Q: What does DFT (r2SCAN) give for NiGa₃O₃ (space group No. 164)?
A: The theoretical density is 5.78 g/cc, the energy above the convex hull of competing phases is 354 meV atom⁻¹, the energy of cohesion is 4.35 eV/atom and the D(EF) is 0.21 per eV per atom.

Q: What does DFT (r2SCAN) give for the (101) surface of Ca3GeS2 (space group Cmcm)?
A: The surface formation energy is 0.5 J m-2.

Q: What does DFT (r2SCAN) give for Li₂CuSiO₄ (space group No. 15)?
A: The average volume per atom is 10 Å³/atom.

Task: estimate the DFT (r2SCAN) result for Ba₂GaSe₃ (space group No. 64).
Answer: computed bandgap 2.2 eV

Q: What does r²SCAN+U give for CuOsO₃ (space group No. 98)?
A: The theoretical density is 7.80 g/cc, the energy above the convex hull of competing phases is 196 meV atom⁻¹ and the D(EF) is 0.05 per eV per atom.

Q: What does r²SCAN+rVV10 give for NiFeAl2S5 (space group P63/mmc)?
A: The average volume per atom is 19 Å³/atom.

Task: estimate the r²SCAN+rVV10 result for Zn₃Sb₂As₄ (space group No. 4).
Answer: average volume per atom 25 Å³/atom

Task: estimate the DFT (r2SCAN) result for Ba2MoSnAs4 (space group P-1).
Answer: average volume per atom 31 Å³/atom

Task: estimate the DFT (r2SCAN) result for LiGaAl₂As₂Se₂ (space group No. 115).
Answer: E_f -0.9 eV/atom

Q: What does r²SCAN+rVV10 give for Bi₂O₂(SO₃) (space group No. 62)?
A: The net magnetization is 0.0 μB/atom.

Task: estimate the DFT (r2SCAN) result for Ti₂FeCoSi (space group No. 1).
Answer: largest atom-resolved magnetic moment 2.34 μ_B, μ0M 0.29 T and magnitude of the spin polarization at the Fermi level 1 %

Task: estimate the DFT (r2SCAN) result for the (112̄0) surface plane of Co₂Ga₃ (space group No. 164).
Answer: work function φ 4.5 eV